Computed values

The (10-14) surface of PbSnTe2 [R3m] (Te termination above Pb, from the bulk band edges) was studied in DFT-HSE06, where its CBM depth below vacuum equals 3.5 eV.
The (210) surface of CrTiMoO6 [P42nm] (ending in 3 O over 3 O, CrTiMo and 3 O, from the bulk band edges) was studied in r²SCAN+U, where its CBM depth below vacuum equals 5.5 eV.
Within DFT-r2SCAN, the (1 0 1) surface of RhTaO4 [I41md] (half a plane of Rh termination above O, from the bulk band edges) is found to have a CBM depth below vacuum of 4.4 eV.
The (0 1 0) surface of Cs2Fe(SO4)2·6H2O [P21/c] (O termination above OH, from the bulk band edges) was studied in r²SCAN+U, where its CBM depth below vacuum equals 1.4 eV.
Within DFT-HSE06, the (1 0 0) surface of BaTi6O13 [P-1] (O termination above O and TiO, from the bulk band edges) is found to have a CBM depth below vacuum of 3.9 eV.
The (1 0 1) surface of Na4CoO4 [P-1] (Na termination above NaO, from the bulk band edges) was studied in DFT-HSE06, where its CBM depth below vacuum equals 1.6 eV.
The (123) surface of Ag2AlBO4 [I-4] (ending in O (out of AgO) over O, BO, Al and Ag, from the bulk band edges) was studied in DFT-HSE06, where its CBM depth below vacuum equals 4.9 eV.
Within r²SCAN+rVV10, the (1 0 0) surface of Pb2PdBr6 [P21/c] (Br termination above Pb, from the bulk band edges) is found to have a CBM depth below vacuum of 5.3 eV.
As measured, Te (hexagonal, P3121) has an electron affinity of 4.44 eV. Within r²SCAN+rVV10, the (10-10) surface of trigonal Te (Te termination above Te and Te, from the bulk band edges) is found to have a CBM depth below vacuum of 4.4 eV.
The (100) surface of RbY3F10 [Fm-3m] (ending in Y over half a plane of Rb and 4 F, from the bulk band edges) was studied in DFT-r2SCAN, where its CBM depth below vacuum equals 0.1 eV.
Within r²SCAN+rVV10, the (1 1 0) surface of Ge2SiS4 [P21/c] (GeS termination above S, from the bulk band edges) is found to have a CBM depth below vacuum of 3.5 eV.
The (1 0 0) surface of NaMgAs [P4/nmm] (half a plane of NaMgAs termination above NaMgAs, from the bulk band edges) was studied in DFT-r2SCAN, where its CBM depth below vacuum equals 2.6 eV.
The (0 0 1) surface of Ca3Mn2O6 [I4/mmm] (O termination above Ca, from the bulk band edges) was studied in r²SCAN+U, where its CBM depth below vacuum equals 3.2 eV.
Within r²SCAN+U, the (11-20) surface of Sr3MnSi2O8 [P-3m1] (2 O termination above Sr3MnSi2O4, from the bulk band edges) is found to have a CBM depth below vacuum of 1.3 eV.
Within DFT-HSE06, the (1 3 0) surface of SrLaAuTe2S [Cmcm] (Au termination above S, from the bulk band edges) is found to have a CBM depth below vacuum of 3.2 eV.
The (1 1 2) surface of Cu3Nb2O8 [P-1] (O termination above O, from the bulk band edges) was studied in DFT-r2SCAN, where its CBM depth below vacuum equals 6.5 eV.